DFT results

Q: What does DFT-r2SCAN give for Y₃Pt₂Si₂ [Cmcm, #63]?
A: The permittivity at 633 nm (ε1) is 2.6 and the permittivity at 633 nm (ε2) is 19.

Q: What does DFT-r2SCAN give for Ba₂Pd₃Ga₄Sn [P-4m2, #115]?
A: The field gradient Vzz (Ba) is 1.72 ×10²¹ V/m², the field gradient's asymmetry (Ba) is 0.25, the quadrupole coupling size (Ba) is 9.82 MHz, the highest NQR line (Ba) is 4.96 MHz, the field gradient Vzz (Sn) is -12.5 ×10²¹ V/m² and the field gradient's asymmetry (Sn) is 0.00.

Q: What does r2SCAN+SOC give for thallium tetrafluoroborate (TlBF₄) [Pnma, #62]?
A: The valence spin splitting is 0.00 meV, the valence spin splitting coefficient α is 0.00 eV Å, the conduction spin splitting is 0.00 meV and the conduction spin splitting coefficient α is 0.00 eV Å.

Q: What does DFT-r2SCAN give for TeO3 [Pna21]?
A: The distance to the next valence band is 0.00 eV.

Q: What does DFT-r2SCAN give for NiRh₆Ir [C2/m, #12]?
A: The mean Bader charge (Ni) is 0.23 e, the mean Bader charge (Rh) is -0.01 e and the mean Bader charge (Ir) is -0.15 e.

Q: What does r2SCAN+U give for Ba₃CuPtO₆ [C2/c, #15]?
A: The mean spins with what they induce (Cu) is 1 μB.

Task: estimate the r2SCAN+rVV10 result for C₂₂H₂₆CdN₄O₆ [C2, #5].
Answer: electrons per atom (filled shells, C 2p) 2.7, band centre from the valence band top (filled shells, C 2p) -4.68 eV, electrons per atom (filled shells, O 2p) 4.7 and band centre from the valence band top (filled shells, O 2p) -2.92 eV

Task: estimate the DFT-r2SCAN result for ReRh₂Pt₂ [I4/mmm, #139].
Answer: mean interband ε2 from 800 to 2500 nm 79

Task: estimate the DFT-r2SCAN result for Nb₁₄RuPt [Cmmm, #65].
Answer: states at the Fermi level per eV per atom of its element (Nb 4d) 0.78, states at the Fermi level per eV per atom of its element (Ru 4d) 0.52 and states at the Fermi level per eV per atom of its element (Pt 5d) 0.28

Q: What does DFT-r2SCAN give for Ba2AgZn3 [Fmmm]?
A: The reflectance (450 nm) is 61 %, the reflectance (550 nm) is 68 %, the reflectance (633 nm) is 70 % and the reflectance (650 nm) is 70 %.

Q: What does DFT-r2SCAN give for calcium zirconium sulfide (CaZrS₃) [Pnma, #62]?
A: The shear modulus is 33.6 GPa, the Young's modulus is 87.4 GPa, the Poisson ratio is 0.30, the density is 3.62 g/cm³, the hydrostatic bulk modulus is 72.6 GPa and the universal anisotropy index is 0.58.

Task: estimate the r2SCAN+rVV10 result for Au₄AtCl₃ [Cmm2, #35].
Answer: volume 27 Å³/atom

Task: estimate the DFT-r2SCAN result for NaGeNbO₅ [P2₁/c, #14].
Answer: elastic constant (C11) 88.6 GPa, elastic constant (C12) 54.6 GPa, elastic constant (C13) 50.5 GPa, elastic constant (C22) 201 GPa, elastic constant (C23) 67.0 GPa and elastic constant (C33) 159 GPa

Task: estimate the DFT-r2SCAN result for Ta₂MoGa [P4/mmm, #123].
Answer: states at the Fermi level 0.62 per eV per atom

Q: What does r2SCAN+rVV10 give for La6OsPt2Cl3 [C2/m]?
A: The plasma frequency is 2.46 eV, the rms Fermi velocity is 3.21 ×10⁵ m/s, the resistivity times mean free path is 27.5 ×10⁻¹⁶ Ω m², the lowest plasma frequency is 1.17 eV, the highest plasma frequency is 2.93 eV and the resistivity times mean free path along best axis is 20.0 ×10⁻¹⁶ Ω m².

Task: estimate the DFT-r2SCAN result for the 119Sn Mössbauer spectrum of Pt6AuSn [P4/mmm].
Answer: isomer shift against CaSnO3 or SnO2 (Sn) 1.16 mm/s, quadrupole splitting (Sn) 0.20 mm/s, field gradient Vzz (Sn) -2.40 ×10²¹ V/m² and field gradient's asymmetry (Sn) 0.00

Task: estimate the DFT-r2SCAN result for lithium metagermanate (Li₂GeO₃) [Cmc2₁, #36].
Answer: electron density of states mass 0.54 m_e, effective density of conduction states at 300 K 9.9e+18 per cm³, distance to the next conduction band 3.29 eV, hole mass 3.8 m_e, hole density of states mass 7.6 m_e and effective density of valence states at 300 K 5.2e+20 per cm³

Task: estimate the DFT-r2SCAN result for NaGaBr₂ [P4/mmm, #123].
Answer: r2SCAN gap without the coupling 1.52 eV

Task: estimate the DFT-r2SCAN result for Ca₄AlSn₃ [Pmm2, #25].
Answer: reflectance (450 nm) 45 %, reflectance (550 nm) 46 %, reflectance (633 nm) 41 % and reflectance (650 nm) 41 %

Q: What does DFT-r2SCAN give for MgNi3N [Pm-3m]?
A: The electrons per atom (filled shells, Ni 3d) is 8.9, the band centre from the Fermi level (filled shells, Ni 3d) is -1.93 eV, the electrons per atom (filled shells, N 2p) is 4.4 and the band centre from the Fermi level (filled shells, N 2p) is -6.75 eV.

Q: What does DFT-r2SCAN give for HfTiTa₁₄ [Cmmm, #65]?
A: The energy of formation is 0.0 eV/atom.

Q: What does DFT-r2SCAN give for Ca₂LaCu₄Ga₂ [C2/m, #12]?
A: The states at the Fermi level is 0.52 per eV per atom.

Task: estimate the r2SCAN+U result for YCrTeO₆ [P-31c, #163].
Answer: electron density of states mass 1.4 m_e, effective density of conduction states at 300 K 4.3e+19 per cm³, distance to the next conduction band of its spin 0.00 eV, hole mass 4.5 m_e, hole density of states mass 5.6 m_e and effective density of valence states at 300 K 3.3e+20 per cm³

Q: What does DFT-r2SCAN give for Ru₄Al₃Ge [Pmmm, #47]?
A: The elastic constant (C11) is 374 GPa, the elastic constant (C12) is 155 GPa, the elastic constant (C13) is 157 GPa, the elastic constant (C22) is 387 GPa, the elastic constant (C23) is 138 GPa and the elastic constant (C33) is 390 GPa.

Task: estimate the DFT-r2SCAN result for cesium graphite (CsC₈) [P6/mmm, #191] (remark: metallic, and in good metals electrons carry most of the heat).
Answer: electronic thermal conductivity by Wiedemann Franz at 300 K 58 W/(m K), bulk over shear modulus 1.50, longitudinal sound speed 8.07 km/s, transverse sound speed 4.79 km/s, mean sound speed 5.31 km/s, Debye temperature 652 K and minimum lattice thermal conductivity 1.7 W/(m K)
Experimentally, CsC8 (phase not stated) has a Debye temperature of 342.1 K (calorimetric, from low-temperature T^3 term, low-temperature specific heat).

Task: estimate the r2SCAN+rVV10 result for Ac₂HgO₂S₂ [P-3m1, #164].
Answer: electron density of states mass 0.49 m_e, effective density of conduction states at 300 K 8.6e+18 per cm³, distance to the next conduction band 2.21 eV, hole mass 1.9 m_e, hole density of states mass 3.6 m_e and effective density of valence states at 300 K 1.7e+20 per cm³

Task: estimate the DFT-r2SCAN result for NaCuS₂ [Pnnm, #58].
Answer: field gradient Vzz (Na) 0.71 ×10²¹ V/m², field gradient's asymmetry (Na) 0.75, quadrupole coupling size (Na) 1.79 MHz, highest NQR line (Na) 0.975 MHz, field gradient Vzz (Cu) -4.74 ×10²¹ V/m² and field gradient's asymmetry (Cu) 0.29

Task: estimate the DFT-r2SCAN result for Rb₃Eu(PO₄)₂ [P-3m1, #164].
Answer: net moment 0.4 μB/atom

Q: What does DFT-r2SCAN give for MgIrSn₂ [Cmcm, #63]?
A: The nearest neighbours (Ir–Sn) is 2.73 Å and the nearest neighbours (Mg–Ir) is 2.82 Å.

Q: What does r2SCAN+U give for BaMn₃(P₂O₇)₂ [P2₁/c, #14]?
A: The effective density of valence states at 300 K is 4.1e+20 per cm³, the distance to the next valence band of its spin is 0.00 eV and the distance to the valence top of the other spin is 0.25 eV.

Task: estimate the DFT-r2SCAN result for Na₂Mo₃Te₃O₁₆ [C2, #5].
Answer: electrons per atom (filled shells, Mo 4d) 3.4, band centre from the valence band top (filled shells, Mo 4d) -4.45 eV, electrons per atom (filled shells, Te 5s) 1.4, band centre from the valence band top (filled shells, Te 5s) -8.08 eV, electrons per atom (filled shells, Te 5p) 1.8 and band centre from the valence band top (filled shells, Te 5p) -4.45 eV

Q: What does DFT-r2SCAN give for Sr₂Au₆ZnAl [C2/m, #12]?
A: The energy of formation is -0.6 eV/atom.